DFT results

PBEsol on HSE06 geometries predicts that V$_{\mathrm{O}}$-Cl$_{\mathrm{O}}$ in monoclinic zirconia [P2$_{1}$/c, monoclinic] (charge +2, spin 1/2, on the O site with 3 Zr at a mean 2.09 Å and the O site with 3 Zr at a mean 2.09 Å, about C1 symmetry, nucleus: Zr with 6 O at 2.03 to 2.29 Å and 1 Cl at 2.55 Å, 6.07 Å from the atom with the most spin) (remark: hardly checked against measurements for such a metal; much of the isotropic part may be the PAW potential's error; the isotropic part is numerically unsure by about 3 MHz; the orbital term is left out, and may be large; the isotropic part lacks core polarization) has an a$_{iso}$(⁹¹Zr) of -12.9 MHz.
r²SCAN gives a Zn atom (bonded to 4 O; 3.67 Å from the defect) at interstitial H (charge -1; as a hydroxyl; nearest metals Ga at 2.4 Å, Ga at 2.5 Å, In at 3.1 Å, Ga at 3.3 Å and Ga at 3.3 Å) in a-InGaZnO (In:Ga:Zn = 1:2:1) (remark: not checked against measurements; a learned potential made the glass; metals trap two of the electrons, and in HSE06 such forms are almost never as stable as charge +1; includes a lasting rearrangement of the glass; without the cell's charged background, about 0.2 eV higher per unit of positive charge; with the core hole its sign may differ) a Zn 1s binding energy shift in the initial-state approximation, relative to the Zn mean in the pristine film of -0.45 eV and an initial-state chemical shift of the Zn 1s XPS binding energy from the same atom's defect-free value of -0.24 eV.
PBEsol ΔSCF on r2SCAN+rVV10 geometries gives a C atom (in C6H5CoO; bonded to H, 2 C and Co; one of 5 alike) of the adsorbed product of the step CoCp(CO)2 → Co(C5H5)(CO)* + CO* on pristine Cu(111) (coverage 1.14 per nm²) (remark: not checked against measurements; not fully relaxed in its magnetic state; the product may have lower forms) a core-level C 1s binding-energy shift (relative to C bonded to H, 2 C and Co in gaseous CoCp(CO)2, after adding the adsorbate-free surface's work function) of -1.73 eV.
ωB97M-V/SMD//B3LYP-D4 predicts that the neutral aqueous hydrolysis of Si(SiH$_{3}$)$_{3}$-H (a molecular model of silicon) at the Si–H bond (4 further explicit waters, in pure water, associative path) (remark: this method missed its lab check) has a Gibbs energy of activation at 25 °C taken as the largest increase from the reactants or any preceding minimum of 127.8 kJ/mol and a log10(k$_{Eyring}$/s⁻¹) per bond at 25 °C in pure water of -9.6.
HSE gives Co$_{\mathrm{B}}$ in boron nitride [F$\bar{4}$3m, cubic] (charge -1, spin 3/2, about Td symmetry, nucleus: Co with 4 N at 1.82 Å, part of the defect and with the most spin) (remark: transition-metal guests' couplings missed their lab check; the orbital term is left out, and may be large) an isotropic HFC a$_{iso}$ for cobalt-59 of -94.6 MHz and a ⁵⁹Co anisotropic HFCC T (A$_{∥}$ = a$_{iso}$ + 2T) of 0.00 MHz.
r²SCAN gives Cr on C's site in C [Fd-3m] (charge -1, 1 unpaired electron) (remark: rough, as its electronic state depends on the k-points) an on-site IFC of Cr (softest axis) of 39.6 eV/Å², a middle eigenvalue of the on-site force-constant matrix of Cr of 39.6 eV/Å² and a Cr self-force constant along the stiffest principal axis of 43.5 eV/Å².
LC-ωPBE-D3(BJ)/SMD//B3LYP-D4 predicts that the breaking of the Si–N bond of the silicon nitride model cluster Si(NH$_{2}$)$_{2}$(OH)–NHSiH$_{3}$ by NH$_{2}$OH in water, NH$_{2}$OH attacking with its O (3 further explicit waters, etchant at 1 mol/L, associative path) (remark: this method missed its lab check) has an Int3 adduct free energy vs. free reactants (25 °C) of 42.6 kJ/mol.
BEEF-vdW on rev-vdW-DF2 geometries predicts that an ordered monolayer of the carboxylic acid C7HF5O2 (R-COOH → RCOO* + H*, R = pentafluorophenyl, H* on a surface anion) on pristine (10$\bar{1}$0) surface of wurtzite ZnO (remark: not checked against measurements; a small difference, which magnifies errors) has a reaction energy ΔE$_{r}$ per molecule inserted into the monolayer (from 2.39 to 2.98 molecules/nm², negative if downhill) of -2.9 eV and a reaction energy ΔE$_{r}$ per molecule inserted into the monolayer (from 2.98 to 3.98 molecules/nm², negative if downhill) of -1.8 eV.